DFT results

According to DFT-r2SCAN, an O atom (bonded to 3 Ga; to 2 Ga and 1 Zn without the defect; 1.54 Å from the defect) at an O vacancy (charge +2; the missing O was bonded to 2 Ga and 1 Zn; nearest metals Ga at 1.7 Å, Ga at 2.0 Å, Zn at 2.3 Å, Ga at 2.6 Å and Ga at 2.7 Å) in a-GaZnO (Ga:Zn = 1:1) (remark: such values missed their lab check; a learned potential made the glass) has a ¹⁷O QCC (C_Q) of 5.27 MHz and a η$_Q$ of 0.06. According to DFT-r2SCAN, an O atom (bonded to 2 In and 1 Ga; 3.19 Å from the defect) at interstitial H (charge +1; as a hydroxyl; nearest metals In at 2.8 Å, Zn at 2.8 Å, In at 2.9 Å, Ga at 3.4 Å and In at 3.7 Å) in a-InGaZnO (In:Ga:Zn = 10:1:1) (remark: such values missed their lab check; a learned potential made the glass; includes a lasting rearrangement of the glass) has a ¹⁷O QCC (C_Q) of 4.70 MHz and a η$_Q$ of 0.62. At the LAK on r²SCAN geometries level, an O atom (bonded to 3 Ga; 2.66 Å from the defect) at an O vacancy with one H 2.1 Å away (charge -1; as H on metal; the missing O was bonded to 3 Ga; the metals nearest to the vacant site are Ga at 1.5 Å, Ga at 1.7 Å, Ga at 2.5 Å, Ga at 3.5 Å and Zn at 3.5 Å) in a-GaZnO (Ga:Zn = 5:1) (remark: such values missed their lab check; a learned potential made the glass; metals trap two of the electrons) shows a ¹⁷O QCC (C_Q) of 4.60 MHz. According to r²SCAN with semicore states, an O atom (bonded to 1 In, 1 Ga and 2 Zn at 1.90 to 2.11 Å) in amorphous In-Ga-Zn oxide (In:Ga:Zn = 3:2:1) (defect-free, quenched sample 6) (remark: such values missed their lab check; a learned potential made the glass) has a ¹⁷O QCC (C_Q) of 2.62 MHz. According to HSE06 on r²SCAN geometries, an O atom (bonded to 3 In; 2.85 Å from the defect) at interstitial H (charge -1; as H on metal; nearest metals In at 1.9 Å, In at 2.0 Å, Zn at 2.7 Å, In at 2.9 Å and In at 3.5 Å) in a-InZnO (In:Zn = 5:1) (remark: such values missed their lab check; a learned potential made the glass; usually not the lowest form at this charge; includes a lasting rearrangement of the glass) has a ¹⁷O QCC (C_Q) of 4.79 MHz. At the LAK on r²SCAN geometries level, an O atom (bonded to 2 In, 1 Ga and 1 Zn; to 2 In and 1 Ga without the defect; 3.13 Å from the defect) at an O vacancy holding two H (charge 0; as two H on metals; the missing O was bonded to 1 In, 1 Ga and 2 Zn; nearest metals Ga at 1.6 Å, Zn at 1.9 Å, In at 2.5 Å, Zn at 2.7 Å and Zn at 3.4 Å) in a-InGaZnO (In:Ga:Zn = 4:2:3) (remark: such values missed their lab check; a learned potential made the glass) shows a ¹⁷O QCC (C_Q) of 2.53 MHz. At the DFT-r2SCAN level, an O atom (bonded to 1 In, 1 Ga and 2 Zn; 2.89 Å from the defect) at interstitial H (charge -1; as a hydroxyl; nearest metals Zn at 2.3 Å, Zn at 2.3 Å, Zn at 2.6 Å, Zn at 2.7 Å and In at 2.8 Å) in a-InGaZnO (In:Ga:Zn = 1:3:6) (remark: such values missed their lab check; a learned potential made the glass; metals trap two of the electrons, and in HSE06 such forms are almost never as stable as charge +1) shows a ¹⁷O QCC (C_Q) of 4.07 MHz and a η$_Q$ of 0.53. At the DFT-r2SCAN level, an O atom (bonded to 1 Ga and 2 Zn; 3.30 Å from the defect) at interstitial H (charge +1; as a hydroxyl; nearest metals Zn at 2.4 Å, Zn at 2.5 Å, Zn at 2.6 Å, Zn at 2.6 Å and Ga at 2.8 Å) in a-GaZnO (Ga:Zn = 1:5) (remark: such values missed their lab check; a learned potential made the glass) shows a ¹⁷O QCC (C_Q) of 3.24 MHz and a η$_Q$ of 0.60. At the HSE06 on r²SCAN geometries level, an O atom (bonded to 1 In, 1 Ga and 2 Zn; 3.30 Å from the defect) at an O vacancy (charge 0; the missing O was bonded to 1 Ga and 3 Zn; nearest metals Ga at 1.4 Å, Zn at 1.7 Å, Zn at 1.7 Å, Zn at 2.3 Å and Zn at 3.3 Å) in a-InGaZnO (In:Ga:Zn = 1:1:2) (remark: such values missed their lab check; a learned potential made the glass) shows a ¹⁷O QCC (C_Q) of 2.97 MHz. At the LAK on r²SCAN geometries level, an O atom (bonded to 2 In and 1 Zn; 1.72 Å from the defect) at interstitial H (charge +1; as a hydroxyl; nearest metals Zn at 2.3 Å, Zn at 2.4 Å, Zn at 2.6 Å, In at 2.8 Å and Zn at 3.0 Å) in a-InGaZnO (In:Ga:Zn = 5:1:3) (remark: such values missed their lab check; a learned potential made the glass) shows a ¹⁷O QCC (C_Q) of 3.02 MHz. According to DFT-r2SCAN, an O atom (bonded to 3 In and 1 Zn; 3.00 Å from the defect) at interstitial H (charge -1; as H on metal; nearest metals Ga at 1.6 Å, Ga at 1.9 Å, Zn at 3.1 Å, In at 3.1 Å and Ga at 3.4 Å) in a-InGaZnO (In:Ga:Zn = 2:1:2) (remark: such values missed their lab check; a learned potential made the glass; usually not the lowest form at this charge; includes a lasting rearrangement of the glass; the sign means little, as η is near 1) has a ¹⁷O QCC (C_Q) of 2.45 MHz and a η$_Q$ of 0.96. At the DFT-r2SCAN level, an O atom (bonded to 4 Zn; 2.81 Å from the defect) at an O vacancy with one H 3.9 Å away (charge -1; as H on metal; the missing O was bonded to 1 Ga and 3 Zn; the metals nearest to the vacant site are Zn at 1.5 Å, Zn at 1.6 Å, Zn at 1.8 Å, Zn at 2.0 Å and Zn at 3.3 Å) in amorphous Ga-Zn oxide (Ga:Zn = 1:2) (remark: such values missed their lab check; a learned potential made the glass; metals trap two of the electrons, and in HSE06 such forms are almost never as stable as charge +1) shows a ¹⁷O QCC (C_Q) of 2.49 MHz and a η$_Q$ of 0.56.